DFT results

Compound; Symmetry; System; Method; Remark; Result
MgTa4Rh5; P4/mmm; (101) surface, 11.4 Å film; DFT (r2SCAN); -; "average nearest-neighbor distance 2.635 Å; distance between the top and bottom atomic planes of the slab 10.58 Å; smallest interatomic separation 2.489 Å"
Ag3CuCo2Sn2; R-3m; neutral Cu-on-Co antisite, 32-atom cell, from the pure elements; PET-OMat-S (machine-learned potential); -; defect formation energy -0.3 eV
kyanite (Al2SiO5); P-1; substitutional W on the Al site (site 1 of 4), 1/8 substitution; vdW-DF2; doubtful: it includes the strain energy of another functional's geometry; substitution energy E_sub 6.9 eV
Mg2CeSi2; P4/mmm; substitutional Sr on the Ce site, Sr doping level: 25%; hybrid DFT (HSE06); -; "DOS near E_F (about ±0.4 eV) 0.258 states/eV per atom; DOS spin polarization near E_F -1.86 %; total spin moment per cell 2.938 μ_B; largest atomic spin magnetic moment 0.992 μ_B"
L12 Pt3Ag; Pm-3m; substitutional Mo on the Pt site, 1/24 substitution; r²SCAN-L; -; DOS near E_F (about ±0.4 eV) 0.795 states/eV per atom
Y2SiSe; P4/mmm; neutral vacancy on the Y sublattice (next to 4 Se and 2 Si), cell size N_atoms = 32; TM; -; DOS near E_F (about ±0.4 eV) 0.374 states/eV per atom
VSnS4; P21/c; (001) surface plane, 6.2 Å thick film; DFT-PBEsol; -; total magnetic moment per atom 0.2 Bohr magnetons per atom
SrPd4Si4; -; film, in (100) orientation,, thickness ≈ 8 Å, indices referred to the ordered cell, Pt substituted for the outermost Pd; HSE12s+SOC; -; DOS near E_F (about ±0.2 eV) 0.252 states/eV per atom